HISS gives Na₂SrCoO₄ (100) (I4̄, no. 82) (5.7 Å thin film) a maximum local spin moment of 2.208 Bohr magnetons.